Calculated properties

Ga2N3Y [C2/c] / PBEsol / electron effective mass 0.18 m_0
H2CuSiO4 [Pm] / PBEsol (remark: doubtful) / electron effective mass 3.85 m_0
GaN3ScY [Imm2] / r2SCAN / electron effective mass 0.39 m_0
LiNbO2 [P63/mmc], +2% biaxial strain in the (11-20) plane / optB88-vdW / electron effective mass 1.42 m_0
α-cesium tin triiodide [Pm-3m] / r2SCAN / electron effective mass 0.10 m_0
Na4SSe [P4/mmm], -1% biaxial strain in the (001) plane / LDA / electron effective mass 0.24 m_0
ZnHfO3 [R3c], -1% biaxial strain in the (11-20) plane / PBE / electron effective mass 0.39 m_0
MgCl2 [P42/mnm] / PBEsol / electron effective mass 0.36 m_0
sodium niobium oxide [Amm2], [010] axis strained by -3%, remaining dimensions unchanged / PBEsol / electron effective mass 0.45 m_0
Zn2InAl3O8 [Cm] / PBE / electron effective mass 0.28 m_0
ordered BiIn0.5Ga0.5O3 [P-6m2], at a pressure of 1.5 GPa / PBEsol / electron effective mass 0.38 m_0
In3AlO6 [R3], +1.2% biaxial strain in the (10-10) plane / PBE / electron effective mass 0.19 m_0
defect chalcopyrite Al2CdTe4 / RPBE+D3 / electron effective mass 0.31 m_0
BGaP2 [R3m] / vdW-DF-C09 / electron effective mass 0.31 m_0
zincblende Si0.5Ge0.5, uniaxial [111] strain of -1% / LDA (remark: doubtful: the k-points may have missed a band edge, or a crossing of bands) / electron effective mass 0.27 m_0
K2NbO6V [Fm-3m] / rSCAN (remark: doubtful) / electron effective mass 0.41 m_0
Cs2MnNiI6 [P-3m1], -1.2% uniaxial strain along [1-100] / PBE (remark: doubtful) / electron effective mass 1.58 m_0
alpha-vanadium(V) oxide / BLYP (remark: doubtful: it relaxed to a cell whose proportions differ from the given one's by over 8%) / electron effective mass 3.29 m_0
KNbO2S [P4mm] / rSCAN (remark: doubtful) / electron effective mass 0.54 m_0
Al2O7Zr2 [C2/m], at a pressure of 12 GPa / r2SCAN / electron effective mass 1.26 m_0
CaGa2HfO6 [R-3], at a pressure of 3 GPa / r2SCAN / electron effective mass 0.42 m_0
brookite TiO2 [Pbca], -3% uniaxial strain along [001] / GFN1-xTB (tight binding) (remark: doubtful) / electron effective mass 2.81 m_0; vs measured: unstrained TiO2 (anatase, I41/amd): electron mass = 1 m_e (approximate)
ordered ZnSe0.2Te0.8 [R3m] / AM05 / electron effective mass 0.10 m_0
α-sodium disulfide, ε_biax = +2% in the (0001) plane / LDA / electron effective mass 0.36 m_0
ordered Sn0.2Ge0.8Te [Cm], ε_biax = +2.4% in the (001) plane / AM05 / electron effective mass 0.22 m_0
Ge3Si7 [R3m] / GFN1-xTB (tight binding) / electron effective mass 0.37 m_0
HfZrSiGeO8 [I-4m2], +2.4% biaxial strain in the (001) plane / PBE / electron effective mass 2.15 m_0
CdHgTe3Zn [Cm] / r²SCAN+rVV10 / electron effective mass 0.06 m_0
rocksalt rubidium hydride, ε_biax = +1.5% in the (001) plane / PBE (remark: doubtful: the differences between the cells may be largely numerical noise or rounding) / electron effective mass 0.49 m_0
MgZn2O3 [P63mc], at 6 GPa / r2SCAN / electron effective mass 0.27 m_0
ordered Rb0.5Na0.5O4I [R-3m] / revPBE+D3(BJ) / electron effective mass 0.65 m_0
Ba4Ti2PtO10 [Cmce], +3% uniaxial strain along [010] / PBE (remark: doubtful) / electron effective mass 1.42 m_0